DFT results

As measured, SiO2 (amorphous) has an ionisation energy of 9.4 eV. With DFT-r2SCAN, we obtain for the (100) facet of stishovite (SiO2) (P4_2/mnm) an ionization potential of 8.93 eV.
Calculations on La3In5O12 (Ia-3d) (wavelength: 213, thickness: 1200, diameter: 40, bias: 3, gap: HSE06, bands: semilocal, shift: 0.72) with HSE06, with r2SCAN's spin-orbit correction and a shift set by hand (remark: with an input set by hand) yield a calculated band gap in the photodiode of 4.41 eV.
With DFT-r2SCAN, we obtain for TaOBr3 (P4_2/m) an electronic permittivity by r2SCAN of 3.52.
With fully quasi-harmonic phonons in HSE06 (with r2SCAN's k-mesh correction), we obtain for GaSiPN4 (Cc) a mean linear thermal expansion at 300 K in the full quasi-harmonic approximation by HSE06 of 1.5 10⁻⁶/K.
With HSE06, on the structure from r2SCAN+rVV10, we obtain for TlI3 (P-3c1) an electronic permittivity in HSE06 of 6.75.
Calculations on Li2PdAu (Fm-3m) with DFT-r2SCAN yield a resistivity at 300 K of 4.0 μΩ cm.
Calculations on YNb3O6 (P-62m) (temperature: 300) with Boltzmann equation in PET-MAD, on a structure that the potential relaxed and DFT didn't yield a mean lattice thermal conductivity at 300 K by the Boltzmann equation in a learned potential of 30.86 W/(m K), a lattice thermal conductivity in its best direction at 300 K by the Boltzmann equation in a learned potential of 37.45 W/(m K), a lattice thermal conductivity in its worst direction at 300 K by the Boltzmann equation in a learned potential of 17.67 W/(m K), a ratio of the best direction's lattice thermal conductivity to the worst's at 300 K by the Boltzmann equation in a learned potential of 2.12, a mean lattice thermal conductivity with one isotope of each element at 300 K by the Boltzmann equation in a learned potential of 30.89 W/(m K) and a mean width of the phonons, as a share of their frequency, at 300 K by the Boltzmann equation in a learned potential of 0.43 %.
With DFT-r2SCAN, we obtain for Rb2MoO4 (Fd-3m) a bulk modulus of 40 GPa.
With DFT-r2SCAN, we obtain for LaAg4Cd7 (I4_1/a) a bulk modulus of 73 GPa.
Experiment gives SnSe (Pnma) a density of 6.17 g/cm³ (273 K) and a cohesive energy of 619 kJ/mol (heats of formation). Calculations on SnSe (Pmn2_1) with DFT-r2SCAN yield a density of 5.55 g/cm³, an energy above competing phases of 39 meV/atom and a cohesive energy of 3.31 eV/atom.
Calculations on TlPb2LaSnSe5 (R3m) with Meep, on r2SCAN with the gap of HSE06 yield a wire-grid extinction ratio at 365 nm of 50.8 dB and a wire-grid transmittance at 365 nm of 59 %.
Calculations on LaRu2Si2 (I4/mmm) with r2SCAN, with independent particles yield a film's extinction coefficient k at 365 nm of 2.00 and a film's refractive index n at 365 nm of 2.67.